First-principles data

BLYP run on Be12Nb in I4/mmm, neutral Be vacancy (12-fold site), 52-atom cell, Nb-rich (remark: doubtful: it includes the strain energy of another functional's geometry) finished: ΔEf = 1.06 eV
PBEsol run on Sr₅Ag₃ in Fmmm, neutral missing Sr atom (VSr) (4-fold site), 32-atom supercell, Sr-rich conditions finished: ΔEf = 0.89 eV
r2SCAN+SOC run on ZrWMo₂S₈ in P6̄m2, neutral missing S atom (VS) (site 2 of 4), 36-atom host supercell, chemical potentials taken from the elemental phases (remark: doubtful: it includes the strain energy of another functional's geometry) finished: ΔEf = 3.58 eV
r2SCAN+D4 run on CuBSSe in I2₁2₁2₁, neutral missing Cu atom (VCu), 32-atom host supercell, chemical potentials taken from the elemental phases finished: ΔEf = 0.44 eV
PET-OMat-S+D3(BJ) (machine-learned potential) run on SrCaZnPAs in Cmc2₁, neutral missing P atom (VP), 30-atom host supercell, chemical potentials taken from the elemental phases finished: ΔEf = 3.19 eV
OFR2 run on Ba5Sr4 in I4/mmm, neutral H interstitial, 27-atom cell, Ba-rich (remark: doubtful: it includes the strain energy of another functional's geometry) finished: ΔEf = -0.77 eV
mBEEF run on CuSbSe in Pnma, neutral Sb-on-Se antisite, 24-atom cell, from the pure elements (remark: doubtful: it includes the strain energy of another functional's geometry) finished: ΔEf = 0.81 eV
PBEsol run on LaPo in Fm3̄m, neutral native Po interstitial (Poᵢ), 32-atom supercell, Po-rich conditions finished: ΔEf = 1.88 eV
r²SCAN run on Ta8Pt in I4/mmm, neutral Pt-on-Ta antisite (8-fold site), 27-atom cell, Ta-rich finished: ΔEf = 1.30 eV
r²SCAN run on MgGa2 in Fd-3m, neutral Ga vacancy, 48-atom cell, Ga-rich (remark: doubtful) finished: ΔEf = -0.33 eV
LDA run on Ti₆NiBi₂ in P31m, neutral missing Ti atom (VTi) (13-fold site), 27-atom host supercell, chemical potentials taken from the elemental phases (remark: doubtful: it includes the strain energy of another functional's geometry) finished: ΔEf = 1.94 eV
MACE-MPA-0 (machine-learned potential) run on 6H-perovskite Ba₃CaRu₂O₉, neutral missing O atom (VO) (next to 2 Ru), 30-atom host supercell, chemical potentials taken from the elemental phases (remark: not the ground state) finished: ΔEf = 2.58 eV
OFR2 run on V₃FeGaSe₈ in R3m, neutral missing vanadium atom (Va_V), 26-atom host supercell, chemical potentials taken from the elemental phases (remark: doubtful: it includes the strain energy of another functional's geometry) finished: ΔEf = 3.54 eV
r²SCAN run on ordered Cd₀.₂₅Hg₀.₇₅Se₀.₅Te₀.₅ in R3m, neutral missing Hg atom (VHg) (next to 1 Se and 3 Te), 32-atom host supercell, chemical potentials taken from the elemental phases (remark: doubtful) finished: ΔEf = 1.35 eV
r2SCAN+SOC run on ordered CdS₀.₈₇₅Se₀.₁₂₅ in R3m, neutral native Cd interstitial (Cdᵢ), 48-atom host supercell, chemical potentials taken from the elemental phases (remark: doubtful: it includes the strain energy of another functional's geometry) finished: ΔEf = 2.47 eV
PBEsol run on Cu₃VS₂Te₂ in Cmm2, neutral vanadium antisite on the Te site, 32-atom host supercell, chemical potentials taken from the elemental phases finished: ΔEf = 4.69 eV